Relaxed structures from a DFT study of O on As's site in Ga3AlAs4 (P-43m)

They can include metastable forms and reference structures, such as a clean host or a free molecule. Learned potentials proposed many of the starting structures, and made any amorphous part.

A periodic cell (Al6As23Ga18O, charge -1), relaxed in r2SCAN with forces of up to 0.26 eV/Å left:
48
Lattice="-5.6712 -5.6712 5.6712 -5.6712 5.6712 5.6712 -5.6712 0 -11.3425" pbc="T T T"
Ga -8.572 -0.133 -8.371
As -7.155 1.37 -7.043
As -9.876 -1.638 -6.865
Al -5.598 -0.016 -5.742
Ga -8.532 2.86 -5.664
Al -11.33 -0.07 -5.636
Al -11.421 -5.509 -5.355
Ga -8.32 -3.18 -5.356
As -6.974 -1.413 -4.288
As -9.926 1.405 -4.258
O -10.714 -4.527 -4.048
Ga -11.44 -3.089 -2.961
Ga -8.468 -0.045 -2.898
Ga -14.193 -0.01 -2.778
Ga -2.84 0.013 -2.82
Ga -11.293 2.881 -2.819
As -9.822 4.459 -1.651
As -9.896 -1.586 -1.588
As -12.668 1.39 -1.455
As -4.228 -1.413 -1.383
As -7.093 1.412 -1.441
As -15.67 -1.283 -1.254
Al -11.276 -0.121 -0.132
Ga -8.547 2.925 -0.128
Ga -8.454 -2.864 -0.042
Al -5.676 0.018 0.033
As -9.915 1.414 1.318
As -9.922 -4.227 1.402
As -7.071 -1.443 1.435
As -12.799 -1.339 1.354
As -7.116 4.256 1.409
As -1.484 -1.466 1.472
As -4.277 1.404 1.527
Ga -14.293 0.634 2.17
Ga -11.399 -2.792 2.787
Ga -8.513 0.01 2.796
Ga -11.289 2.838 2.841
Ga -5.669 -2.862 2.917
Ga -5.698 2.902 2.922
As -12.79 1.407 4.146
As -9.959 -1.408 4.239
As -7.108 -4.266 4.329
As -7.086 1.377 4.28
Al -11.401 0.006 5.63
Ga -8.57 -2.846 5.686
Ga -8.52 2.792 5.7
As -7.127 -1.465 7.109
As -9.967 1.384 7.104

A periodic cell (Al6As23Ga18O, charge -1), relaxed in r2SCAN with forces of up to 0.32 eV/Å left:
48
Lattice="-5.6712 -5.6712 5.6712 -5.6712 5.6712 5.6712 -5.6712 0 -11.3425" pbc="T T T"
As -7.079 -1.406 -9.91
Ga -8.549 -0.162 -8.382
As -7.103 1.377 -7.123
As -9.87 -1.664 -6.87
Al -5.625 -0.06 -5.781
Al -11.31 -0.066 -5.679
Ga -8.491 2.851 -5.694
Al -11.397 -5.414 -5.468
Ga -8.533 -3.427 -5.156
O -10.722 -4.147 -4.447
As -7.036 -1.508 -4.339
As -9.899 1.397 -4.279
As -4.223 1.373 -4.33
Ga -11.426 -3.013 -3.072
Ga -8.423 -0.057 -2.933
Ga -2.804 -0.014 -2.888
Ga -14.158 0.015 -2.789
Ga -11.296 2.863 -2.84
As -9.786 4.432 -1.67
As -9.862 -1.593 -1.636
As -7.044 1.391 -1.474
As -4.182 -1.413 -1.428
As -12.698 1.397 -1.398
As -15.626 -1.277 -1.276
Al -11.22 -0.117 -0.172
Ga -8.466 2.914 -0.15
Ga -8.443 -2.898 -0.088
Al -5.634 0.003 -0.002
As -12.641 -1.446 1.322
As -9.864 1.417 1.284
As -7.057 -1.451 1.374
As -7.038 4.246 1.381
As -4.234 1.384 1.497
Ga -13.985 0.353 2.395
Ga -11.294 -2.866 2.774
Ga -8.462 0.011 2.76
Ga -11.245 2.852 2.792
Ga -5.649 -2.838 2.871
Ga -5.633 2.895 2.896
As -7.114 -4.262 4.221
As -9.903 -1.421 4.201
As -12.638 1.405 4.198
As -7.046 1.394 4.241
Al -11.283 -0.007 5.648
Ga -8.529 -2.863 5.65
Ga -8.457 2.82 5.674
As -7.145 -1.411 7.066
As -9.9 1.416 7.098

A periodic cell (Al6As23Ga18O, charge -1), relaxed in r2SCAN with forces of up to 0.10 eV/Å left:
48
Lattice="-5.6712 -5.6712 5.6712 -5.6712 5.6712 5.6712 -5.6712 0 -11.3425" pbc="T T T"
As -6.941 -1.318 -9.911
Ga -8.447 -0.004 -8.514
As -6.948 1.409 -7.178
Al -5.64 -0.061 -5.664
Ga -8.404 2.827 -5.721
Ga -8.744 -2.791 -5.585
Al -10.78 -5.34 -5.105
O -10.3 -3.611 -4.629
As -7.151 -1.446 -4.246
As -9.906 1.441 -4.239
As -4.195 1.351 -4.209
Ga -11.258 -2.793 -3.068
Ga -8.492 0.023 -2.814
Ga -5.614 2.787 -2.817
Ga -2.729 -0.002 -2.729
Ga -11.392 2.823 -2.745
As -9.915 -1.457 -1.473
As -4.251 -1.431 -1.404
As -7.047 1.398 -1.377
As -9.898 4.165 -1.351
As -15.576 -1.313 -1.262
As -12.88 1.416 -1.305
Ga -8.492 -2.917 -0.055
Al -11.37 -0.056 -0.002
Al -5.641 -0.015 0.054
Ga -8.467 2.802 0.058
As -12.696 -1.5 1.447
As -7.102 -1.466 1.409
As -9.932 1.382 1.424
As -7.041 4.264 1.448
As -4.227 1.45 1.465
Ga -14.55 -0.175 2.466
Ga -8.504 -0.024 2.836
Ga -5.71 -2.87 2.878
Ga -11.395 2.784 2.863
Ga -5.617 2.913 2.921
As -12.908 1.286 4.095
As -4.29 -1.355 4.221
As -7.088 1.452 4.246
As -9.901 -1.435 4.272
As -6.914 -4.331 4.443
Al -11.381 0.026 5.61
Ga -8.455 -2.856 5.659
Al -5.67 0.062 5.671
Ga -8.441 2.9 5.709
As -7.115 -1.343 7.067
As -9.934 1.441 7.075
Ga -8.552 0.002 8.538

A periodic cell (Al6As23Ga18O, atomic moments summing to 0.5 μB), relaxed in r2SCAN with forces of up to 0.14 eV/Å left:
48
Lattice="-5.6712 -5.6712 5.6712 -5.6712 5.6712 5.6712 -5.6712 0 -11.3425" pbc="T T T"
As -7.072 -1.403 -9.934
As -7.087 1.382 -7.097
Ga -8.518 -2.884 -5.681
Al -5.66 0.003 -5.655
Ga -8.505 2.851 -5.717
Al -11.179 -5.495 -5.328
As -12.691 -1.509 -4.271
As -7.078 -1.431 -4.285
As -9.9 1.41 -4.287
O -10.325 -4.651 -3.931
Ga -11.26 -3.103 -2.956
Ga -8.496 -0.026 -2.867
Ga -11.348 2.818 -2.871
Ga -14.149 -0.058 -2.843
Ga -2.801 0.02 -2.779
As -7.182 -4.26 -1.518
As -9.922 -1.528 -1.524
As -12.744 1.402 -1.464
As -4.263 -1.422 -1.423
As -7.094 1.411 -1.434
As -9.962 4.258 -1.442
As -15.619 -1.302 -1.31
Al -11.349 -0.055 -0.091
Ga -8.493 -2.833 -0.015
Al -5.659 0.023 0.013
Ga -8.503 2.847 -0.023
As -9.915 -4.225 1.435
As -7.066 -1.432 1.41
As -12.841 -1.347 1.382
As -9.931 1.388 1.357
As -4.255 1.471 1.442
As -7.099 4.282 1.413
Ga -14.435 0.089 2.71
Ga -5.654 -2.868 2.847
Ga -11.392 -2.79 2.816
Ga -8.5 0.002 2.805
Ga -2.846 -0.018 2.821
Ga -11.347 2.819 2.799
Ga -5.677 2.91 2.89
As -9.937 -1.399 4.228
As -4.244 -1.428 4.24
As -7.084 1.418 4.25
As -6.993 -4.271 4.362
Ga -8.508 -2.828 5.638
Al -11.386 0.013 5.612
Al -5.658 -0.02 5.658
Ga -8.497 2.844 5.659
As -9.917 1.391 7.06

A periodic cell (Al6As23Ga18O, charge +1), relaxed in HSE06:
48
Lattice="-5.6712 -5.6712 5.6712 -5.6712 5.6712 5.6712 -5.6712 0 -11.3425" pbc="T T T"
As -6.965 -1.32 -9.946
Ga -8.505 -0.088 -8.49
As -9.924 -1.53 -7.018
As -7.116 1.346 -7.044
Al -11.314 -0.004 -5.689
Ga -8.536 2.831 -5.674
Ga -8.615 -3.106 -5.583
Al -5.669 -0.067 -5.646
Al -10.987 -5.485 -5.489
O -9.681 -4.562 -4.567
As -7.161 -1.53 -4.276
As -9.946 1.414 -4.24
As -4.25 1.376 -4.219
Ga -8.487 -0.003 -2.88
Ga -2.764 -0.006 -2.779
Ga -11.374 2.853 -2.824
Ga -11.623 -2.59 -2.57
As -9.922 4.332 -1.52
As -15.592 -1.389 -1.398
As -9.871 -1.421 -1.408
As -4.233 -1.411 -1.411
As -12.778 1.37 -1.434
As -7.082 1.407 -1.435
Ga -8.484 2.89 -0.065
Ga -8.503 -2.911 0.001
Al -11.323 0.01 -0.015
Al -5.669 -0.009 0.004
As -12.759 -1.415 1.364
As -7.097 -1.446 1.395
As -9.907 1.454 1.377
As -7.065 4.279 1.395
As -4.257 1.387 1.461
Ga -14.28 0.095 2.567
Ga -11.347 -2.83 2.831
Ga -5.686 -2.848 2.83
Ga -8.504 0 2.801
Ga -11.323 2.844 2.834
Ga -5.68 2.854 2.842
As -12.823 1.4 4.136
As -9.909 -1.43 4.238
As -7.075 1.406 4.243
As -6.96 -4.283 4.349
Al -11.351 0.012 5.604
Ga -8.515 -2.906 5.653
Ga -8.43 2.887 5.663
As -7.117 -1.415 7.032
As -9.92 1.455 7.037
Ga -8.549 -0.002 8.469

A periodic cell (Al6As23Ga18O, net moment 1 μB), relaxed in HSE06 with forces of up to 0.21 eV/Å left:
48
Lattice="-5.6712 -5.6712 5.6712 -5.6712 5.6712 5.6712 -5.6712 0 -11.3425" pbc="T T T"
As -6.981 -1.314 -9.939
Ga -8.493 -0.038 -8.495
As -7.029 1.404 -7.165
Al -5.719 -0.08 -5.688
Ga -8.474 2.839 -5.7
Ga -8.768 -2.962 -5.585
Al -11.158 -5.335 -5.484
O -10.301 -3.939 -4.627
As -7.189 -1.525 -4.271
As -4.269 1.342 -4.266
As -9.929 1.408 -4.261
Ga -11.259 -2.958 -3.099
Ga -14.169 -0.026 -2.817
Ga -8.508 -0.024 -2.845
Ga -2.817 -0.03 -2.825
Ga -11.365 2.842 -2.809
Ga -5.65 2.792 -2.842
As -9.934 -1.527 -1.527
As -4.261 -1.433 -1.424
As -12.829 1.409 -1.358
As -7.081 1.388 -1.421
As -9.913 4.22 -1.399
As -15.603 -1.308 -1.304
Al -11.348 -0.075 -0.06
Ga -8.526 -2.898 -0.034
Al -5.664 -0.004 0.015
Ga -8.486 2.807 0.012
As -12.722 -1.462 1.412
As -7.115 -1.442 1.379
As -9.929 1.361 1.385
As -7.061 4.25 1.42
As -4.251 1.426 1.459
Ga -5.709 -2.851 2.816
Ga -14.197 -0.028 2.789
Ga -8.507 -0.021 2.83
Ga -11.356 2.789 2.821
Ga -5.651 2.891 2.898
As -12.752 1.367 4.246
As -7.093 1.433 4.246
As -7.067 -4.278 4.277
As -9.933 -1.434 4.251
As -4.302 -1.437 4.252
Ga -8.517 -2.855 5.651
Al -11.31 0.006 5.68
Al -5.689 0.013 5.659
Ga -8.454 2.891 5.679
As -7.094 -1.43 7.056
As -9.884 1.438 7.099

A periodic cell (Al6As23Ga18O, charge -1), relaxed in HSE06 with forces of up to 0.13 eV/Å left:
48
Lattice="-5.6712 -5.6712 5.6712 -5.6712 5.6712 5.6712 -5.6712 0 -11.3425" pbc="T T T"
As -7.14 -1.456 -9.866
Ga -8.571 -0.154 -8.345
As -7.151 1.377 -7.048
As -9.861 -1.664 -6.833
Al -5.6 -0.026 -5.764
Ga -8.531 2.864 -5.66
Al -11.322 -0.079 -5.637
Al -11.463 -5.455 -5.374
Ga -8.326 -3.272 -5.267
As -6.977 -1.441 -4.295
As -9.917 1.397 -4.252
O -10.835 -4.362 -4.186
Ga -11.472 -3.082 -3.018
Ga -8.461 -0.062 -2.896
Ga -14.192 0.003 -2.754
Ga -2.826 0.001 -2.839
Ga -11.278 2.884 -2.82
As -9.784 4.469 -1.665
As -9.893 -1.609 -1.607
As -4.206 -1.412 -1.383
As -12.661 1.395 -1.424
As -7.081 1.394 -1.443
As -15.673 -1.27 -1.235
Ga -8.455 -2.875 -0.052
Al -11.242 -0.131 -0.142
Ga -8.51 2.932 -0.132
Al -5.66 0.016 0.035
As -9.894 1.417 1.304
As -9.908 -4.263 1.382
As -12.711 -1.403 1.355
As -7.065 -1.447 1.422
As -7.082 4.252 1.41
As -4.259 1.392 1.534
Ga -14.076 0.494 2.297
Ga -11.346 -2.841 2.801
Ga -8.486 0.02 2.791
Ga -11.258 2.844 2.84
Ga -5.658 -2.844 2.92
Ga -5.666 2.903 2.929
As -9.93 -1.414 4.228
As -12.702 1.404 4.198
As -7.123 -4.258 4.287
As -7.063 1.382 4.282
Ga -8.558 -2.848 5.688
Al -11.338 -0.007 5.658
Ga -8.5 2.792 5.708
As -7.151 -1.429 7.112
As -9.947 1.396 7.127

A periodic cell (Al6As23Ga18O, charge -2, net moment 1 μB), relaxed in HSE06 with forces of up to 0.38 eV/Å left:
48
Lattice="-5.6712 -5.6712 5.6712 -5.6712 5.6712 5.6712 -5.6712 0 -11.3425" pbc="T T T"
As -6.894 -1.251 -9.965
Ga -8.406 0.048 -8.488
As -7.022 1.435 -7.036
Al -11.09 -5.421 -5.798
Ga -8.667 -3.006 -5.803
Al -5.811 -0.113 -5.59
Al -11.329 -0.043 -5.611
Ga -8.436 2.857 -5.621
O -10.031 -4.166 -5.237
As -12.528 -1.617 -4.169
As -7.267 -1.583 -4.201
As -9.907 1.422 -4.224
As -4.339 1.398 -4.239
Ga -10.773 -3.386 -2.932
Ga -14.005 -0.116 -2.891
Ga -8.564 -0.044 -2.752
Ga -2.871 0.009 -2.844
Ga -11.298 2.885 -2.808
Ga -5.726 -2.871 -2.749
As -9.988 -1.456 -1.357
As -15.514 -1.42 -1.433
As -4.253 -1.41 -1.386
As -12.702 1.385 -1.433
As -7.086 1.425 -1.403
As -7.096 -4.272 -1.288
As -9.929 4.268 -1.314
Al -5.655 0.032 0.028
Ga -8.515 2.822 0.05
Ga -8.524 -2.803 0.059
Al -11.367 -0.039 0.078
As -4.196 1.439 1.42
As -7.066 4.261 1.449
As -7.077 -1.384 1.453
As -12.906 -1.267 1.549
As -9.941 1.41 1.486
Ga -11.399 -2.757 2.831
Ga -5.639 -2.819 2.829
Ga -8.493 0.022 2.9
Ga -14.529 0.366 2.89
Ga -5.628 2.839 2.86
As -7.097 -4.244 4.201
As -4.227 -1.364 4.211
As -9.916 -1.413 4.298
As -7.041 1.434 4.311
Ga -8.416 -2.789 5.693
Al -11.284 0.039 5.739
Ga -8.404 2.929 5.721
As -9.802 1.431 7.139

A periodic cell (Al6As23Ga18O, charge -3), relaxed in HSE06 with forces of up to 0.27 eV/Å left:
48
Lattice="-5.6712 -5.6712 5.6712 -5.6712 5.6712 5.6712 -5.6712 0 -11.3425" pbc="T T T"
As -7.018 -1.282 -9.927
Ga -8.563 -0.036 -8.41
As -7.116 1.432 -7.091
As -9.801 -1.555 -6.946
Al -11.299 -0.1 -5.667
Al -5.798 -0.08 -5.691
Ga -8.488 2.838 -5.622
O -10.516 -4.043 -5.163
Ga -8.601 -3.626 -5.136
As -7.211 -1.526 -4.256
As -4.336 1.409 -4.326
As -12.554 -1.609 -4.179
As -9.958 1.418 -4.225
Ga -10.839 -3.487 -2.95
Ga -14.024 -0.102 -2.874
Ga -2.912 0.018 -2.912
Ga -5.695 -2.778 -2.793
Ga -8.513 -0.014 -2.809
Ga -11.346 2.89 -2.801
As -9.887 4.402 -1.501
As -9.944 -1.454 -1.445
As -15.566 -1.362 -1.385
As -4.237 -1.382 -1.387
As -12.761 1.399 -1.391
As -7.084 1.447 -1.414
As -7.048 -4.208 -1.328
Ga -8.547 2.898 -0.054
Ga -8.507 -2.77 0.019
Al -11.336 -0.055 -0.012
Al -5.667 0.051 0.025
As -4.229 1.45 1.434
As -9.955 1.458 1.409
As -7.085 4.263 1.415
As -7.059 -1.383 1.454
As -12.826 -1.333 1.486
Ga -14.291 0.558 2.669
Ga -11.371 -2.799 2.797
Ga -8.503 0.061 2.843
Ga -5.607 -2.781 2.903
Ga -5.647 2.867 2.874
As -7.184 -4.231 4.127
As -9.919 -1.402 4.26
As -7.052 1.423 4.303
Al -5.657 -5.448 5.563
Ga -8.439 -2.79 5.687
Al -11.3 0.032 5.705
Ga -8.441 2.895 5.72
As -9.849 1.419 7.138

A periodic cell (Al6As23Ga18O, charge +1), relaxed in DD-RSH-CAM with forces of up to 0.26 eV/Å left:
48
Lattice="-5.6712 -5.6712 5.6712 -5.6712 5.6712 5.6712 -5.6712 0 -11.3425" pbc="T T T"
As -6.958 -1.312 -9.951
Ga -8.506 -0.093 -8.489
As -9.924 -1.531 -7.011
As -7.108 1.339 -7.046
Al -11.312 -0.003 -5.688
Ga -8.533 2.83 -5.678
Ga -8.625 -3.112 -5.575
Al -5.668 -0.071 -5.643
Al -10.983 -5.477 -5.481
O -9.689 -4.561 -4.565
As -7.162 -1.532 -4.282
As -9.949 1.415 -4.241
As -4.255 1.371 -4.218
Ga -8.485 -0.003 -2.882
Ga -2.76 -0.005 -2.775
Ga -11.378 2.853 -2.821
Ga -11.61 -2.602 -2.581
As -9.924 4.338 -1.522
As -15.597 -1.382 -1.39
As -9.868 -1.42 -1.407
As -4.234 -1.408 -1.408
As -12.782 1.368 -1.428
As -7.079 1.404 -1.432
Ga -8.485 2.894 -0.069
Ga -8.504 -2.915 0.002
Al -11.322 0.008 -0.017
Al -5.668 -0.009 0.006
As -12.762 -1.408 1.363
As -7.096 -1.444 1.391
As -9.909 1.454 1.371
As -7.063 4.284 1.391
As -4.26 1.384 1.463
Ga -14.291 0.103 2.561
Ga -11.35 -2.827 2.83
Ga -5.686 -2.848 2.83
Ga -8.505 0.001 2.8
Ga -11.323 2.845 2.834
Ga -5.68 2.858 2.844
As -12.825 1.395 4.133
As -9.911 -1.427 4.241
As -7.073 1.403 4.246
As -6.952 -4.287 4.356
Al -11.353 0.014 5.6
Ga -8.517 -2.91 5.653
Ga -8.426 2.89 5.664
As -7.11 -1.418 7.025
As -9.922 1.454 7.031
Ga -8.548 -0.006 8.466

A periodic cell (Al6As23Ga18O, net moment 1 μB), relaxed in DD-RSH-CAM with forces of up to 0.15 eV/Å left:
48
Lattice="-5.6712 -5.6712 5.6712 -5.6712 5.6712 5.6712 -5.6712 0 -11.3425" pbc="T T T"
As -6.971 -1.304 -9.946
Ga -8.493 -0.044 -8.491
As -7.016 1.401 -7.166
Al -5.723 -0.081 -5.682
Ga -8.473 2.841 -5.711
Ga -8.783 -2.989 -5.566
Al -11.149 -5.32 -5.473
O -10.307 -3.946 -4.63
As -7.195 -1.534 -4.281
As -4.274 1.34 -4.262
As -9.925 1.415 -4.262
Ga -11.244 -2.984 -3.114
Ga -14.163 -0.03 -2.818
Ga -8.508 -0.027 -2.847
Ga -2.814 -0.03 -2.82
Ga -11.372 2.842 -2.81
Ga -5.658 2.8 -2.842
As -9.942 -1.536 -1.536
As -4.269 -1.43 -1.42
As -7.083 1.387 -1.42
As -9.917 4.234 -1.408
As -15.61 -1.295 -1.293
As -12.832 1.412 -1.348
Al -11.35 -0.08 -0.071
Ga -8.533 -2.897 -0.032
Al -5.67 -0.004 0.018
Ga -8.488 2.815 0.008
As -12.733 -1.449 1.409
As -7.116 -1.444 1.383
As -9.94 1.36 1.37
As -7.055 4.257 1.415
As -4.26 1.418 1.467
Ga -5.701 -2.855 2.814
Ga -14.202 -0.011 2.785
Ga -8.51 -0.013 2.826
Ga -11.356 2.792 2.817
Ga -5.649 2.898 2.905
As -12.756 1.367 4.245
As -7.061 -4.278 4.284
As -9.928 -1.433 4.251
As -4.297 -1.445 4.264
As -7.087 1.425 4.251
Ga -8.519 -2.858 5.66
Al -11.306 0.009 5.675
Al -5.68 0.012 5.664
Ga -8.446 2.898 5.677
As -7.081 -1.435 7.057
As -9.873 1.433 7.09

A periodic cell (Al6As23Ga18O, charge -1), relaxed in DD-RSH-CAM with forces of up to 0.14 eV/Å left:
48
Lattice="-5.6712 -5.6712 5.6712 -5.6712 5.6712 5.6712 -5.6712 0 -11.3425" pbc="T T T"
As -7.135 -1.448 -9.87
Ga -8.568 -0.157 -8.338
As -7.14 1.379 -7.05
As -9.864 -1.666 -6.821
Al -5.599 -0.022 -5.762
Ga -8.525 2.869 -5.661
Al -11.324 -0.078 -5.634
Al -11.445 -5.446 -5.36
Ga -8.366 -3.271 -5.264
As -6.979 -1.441 -4.31
As -9.916 1.395 -4.257
O -10.797 -4.369 -4.191
Ga -11.448 -3.1 -3.034
Ga -8.455 -0.063 -2.9
Ga -14.185 0.002 -2.751
Ga -2.828 0.001 -2.834
Ga -11.28 2.884 -2.822
As -9.785 4.48 -1.67
As -9.896 -1.614 -1.614
As -4.217 -1.413 -1.382
As -12.663 1.402 -1.417
As -7.076 1.392 -1.44
As -15.679 -1.258 -1.225
Ga -8.449 -2.877 -0.055
Al -11.248 -0.135 -0.15
Ga -8.506 2.935 -0.136
Al -5.658 0.017 0.038
As -9.897 1.412 1.291
As -9.909 -4.262 1.381
As -12.716 -1.389 1.36
As -7.059 -1.446 1.42
As -7.079 4.257 1.409
As -4.26 1.389 1.539
Ga -14.128 0.489 2.306
Ga -11.348 -2.836 2.8
Ga -8.487 0.023 2.786
Ga -11.266 2.838 2.831
Ga -5.658 -2.847 2.923
Ga -5.666 2.907 2.934
As -9.931 -1.409 4.231
As -12.709 1.39 4.193
As -7.116 -4.266 4.298
As -7.06 1.379 4.286
Ga -8.557 -2.849 5.69
Al -11.339 -0.005 5.657
Ga -8.502 2.793 5.707
As -7.14 -1.433 7.114
As -9.947 1.391 7.127

A periodic cell (Al6As23Ga18O, charge -2, net moment 1 μB), relaxed in DD-RSH-CAM with forces of up to 0.15 eV/Å left:
48
Lattice="-5.6712 -5.6712 5.6712 -5.6712 5.6712 5.6712 -5.6712 0 -11.3425" pbc="T T T"
As -6.885 -1.236 -9.973
Ga -8.404 0.05 -8.488
As -7.013 1.437 -7.032
Al -11.077 -5.409 -5.795
Ga -8.707 -3.046 -5.786
Al -5.815 -0.119 -5.583
Al -11.314 -0.044 -5.615
Ga -8.434 2.862 -5.619
O -10.036 -4.175 -5.255
As -12.513 -1.626 -4.179
As -7.277 -1.602 -4.213
As -9.906 1.421 -4.223
As -4.348 1.392 -4.232
Ga -10.791 -3.358 -2.924
Ga -13.994 -0.12 -2.891
Ga -8.564 -0.052 -2.757
Ga -2.869 0.007 -2.841
Ga -11.296 2.893 -2.808
Ga -5.729 -2.871 -2.749
As -15.512 -1.414 -1.427
As -4.259 -1.408 -1.383
As -12.703 1.392 -1.428
As -7.09 1.416 -1.402
As -7.095 -4.284 -1.289
As -9.996 -1.455 -1.349
As -9.928 4.285 -1.317
Al -5.658 0.031 0.023
Ga -8.509 2.831 0.044
Ga -8.528 -2.814 0.061
Al -11.369 -0.028 0.079
As -7.078 -1.38 1.446
As -4.206 1.429 1.418
As -9.941 1.416 1.479
As -7.057 4.262 1.453
As -12.907 -1.251 1.555
Ga -11.404 -2.755 2.836
Ga -5.638 -2.818 2.822
Ga -8.493 0.029 2.9
Ga -14.526 0.378 2.877
Ga -5.624 2.834 2.869
As -7.09 -4.249 4.202
As -4.223 -1.368 4.213
As -9.914 -1.407 4.301
As -7.037 1.425 4.32
Ga -8.42 -2.8 5.693
Al -11.28 0.038 5.742
Ga -8.399 2.937 5.72
As -9.795 1.429 7.13

A periodic cell (Al6As23Ga18O, charge -3), relaxed in DD-RSH-CAM with forces of up to 0.30 eV/Å left:
48
Lattice="-5.6712 -5.6712 5.6712 -5.6712 5.6712 5.6712 -5.6712 0 -11.3425" pbc="T T T"
As -7.009 -1.272 -9.931
Ga -8.558 -0.038 -8.405
As -7.106 1.441 -7.096
As -9.792 -1.563 -6.932
Al -11.294 -0.104 -5.664
Al -5.799 -0.079 -5.697
Ga -8.485 2.842 -5.621
O -10.52 -4.044 -5.157
Ga -8.619 -3.616 -5.145
As -7.215 -1.527 -4.271
As -4.344 1.407 -4.332
As -12.542 -1.614 -4.174
As -9.961 1.419 -4.23
Ga -10.846 -3.48 -2.964
Ga -14.016 -0.104 -2.871
Ga -2.914 0.016 -2.916
Ga -5.698 -2.778 -2.798
Ga -8.516 -0.017 -2.814
Ga -11.345 2.892 -2.801
As -9.956 -1.46 -1.452
As -9.885 4.409 -1.505
As -15.567 -1.352 -1.376
As -4.239 -1.383 -1.384
As -12.764 1.408 -1.387
As -7.083 1.439 -1.412
As -7.049 -4.214 -1.329
Ga -8.55 2.897 -0.058
Ga -8.509 -2.771 0.018
Al -11.341 -0.054 -0.016
Al -5.665 0.05 0.025
As -4.231 1.445 1.438
As -9.958 1.454 1.403
As -7.081 4.26 1.413
As -7.053 -1.382 1.455
As -12.83 -1.322 1.491
Ga -14.3 0.558 2.668
Ga -11.374 -2.799 2.798
Ga -8.505 0.06 2.844
Ga -5.6 -2.784 2.906
Ga -5.645 2.869 2.882
As -7.183 -4.235 4.128
As -9.921 -1.403 4.266
As -7.047 1.415 4.309
Al -5.653 -5.437 5.57
Ga -8.435 -2.793 5.692
Al -11.301 0.031 5.707
Ga -8.436 2.897 5.722
As -9.845 1.412 7.136

A periodic cell (Al6As23Ga18O, net moment 1 μB), relaxed in HSE06 with forces of up to 0.12 eV/Å left:
48
Lattice="-5.6712 -5.6712 5.6712 -5.6712 5.6712 5.6712 -5.6712 0 -11.3425" pbc="T T T"
As -7.076 -1.393 -9.936
As -7.077 1.384 -7.091
Ga -8.519 -2.878 -5.688
Al -11.328 -0.018 -5.681
Al -5.657 -0.006 -5.653
Ga -8.503 2.85 -5.716
Al -11.166 -5.492 -5.324
As -12.682 -1.515 -4.271
As -7.084 -1.436 -4.279
As -9.907 1.41 -4.29
O -10.314 -4.644 -3.929
Ga -11.25 -3.104 -2.958
Ga -14.142 -0.059 -2.852
Ga -8.505 -0.022 -2.864
Ga -11.348 2.828 -2.871
Ga -2.804 0.018 -2.778
As -7.183 -4.262 -1.516
As -9.931 -1.524 -1.52
As -12.743 1.401 -1.466
As -4.261 -1.425 -1.415
As -7.101 1.424 -1.437
As -9.951 4.257 -1.442
As -15.612 -1.299 -1.314
Al -11.359 -0.061 -0.081
Ga -8.493 -2.83 -0.018
Al -5.662 0.03 0.005
Ga -8.499 2.854 -0.014
As -9.911 -4.226 1.431
As -12.849 -1.351 1.393
As -7.062 -1.429 1.407
As -9.936 1.386 1.356
As -4.252 1.471 1.437
As -7.087 4.287 1.417
Ga -14.434 0.095 2.709
Ga -5.663 -2.877 2.844
Ga -11.389 -2.79 2.813
Ga -8.51 -0.007 2.8
Ga -2.844 -0.011 2.829
Ga -11.348 2.818 2.805
Ga -5.669 2.906 2.891
As -9.943 -1.403 4.236
As -4.254 -1.43 4.234
As -7.089 1.406 4.241
As -6.989 -4.287 4.365
Ga -8.5 -2.833 5.636
Al -11.386 0.022 5.611
Ga -8.493 2.838 5.662
As -9.915 1.391 7.061

A periodic cell (Al6As23Ga18O, net moment 1 μB), relaxed in DD-RSH-CAM with forces of up to 0.11 eV/Å left:
48
Lattice="-5.6712 -5.6712 5.6712 -5.6712 5.6712 5.6712 -5.6712 0 -11.3425" pbc="T T T"
As -7.07 -1.388 -9.936
As -7.067 1.381 -7.091
Ga -8.52 -2.882 -5.677
Al -11.329 -0.019 -5.679
Al -5.653 -0.006 -5.652
Ga -8.498 2.853 -5.721
Al -11.159 -5.48 -5.311
As -12.674 -1.517 -4.271
As -7.083 -1.433 -4.28
As -9.908 1.409 -4.295
O -10.319 -4.645 -3.937
Ga -11.234 -3.122 -2.979
Ga -14.142 -0.065 -2.852
Ga -8.506 -0.021 -2.86
Ga -11.347 2.829 -2.868
Ga -2.8 0.016 -2.776
As -7.184 -4.269 -1.524
As -9.935 -1.531 -1.525
As -12.746 1.398 -1.459
As -4.265 -1.42 -1.411
As -7.097 1.422 -1.431
As -9.949 4.268 -1.447
As -15.62 -1.288 -1.304
Al -11.359 -0.067 -0.088
Ga -8.491 -2.833 -0.021
Al -5.664 0.029 0.01
Ga -8.501 2.858 -0.017
As -9.942 1.382 1.347
As -9.913 -4.227 1.432
As -7.06 -1.431 1.406
As -12.851 -1.34 1.391
As -4.259 1.469 1.439
As -7.081 4.29 1.411
Ga -14.452 0.115 2.684
Ga -5.662 -2.883 2.845
Ga -11.395 -2.786 2.811
Ga -8.512 -0.006 2.798
Ga -2.844 -0.013 2.834
Ga -11.347 2.817 2.805
Ga -5.67 2.91 2.898
As -9.948 -1.4 4.238
As -4.257 -1.435 4.243
As -7.088 1.402 4.245
As -6.984 -4.294 4.374
Ga -8.502 -2.833 5.637
Al -11.389 0.026 5.607
Ga -8.491 2.841 5.663
As -9.913 1.386 7.057
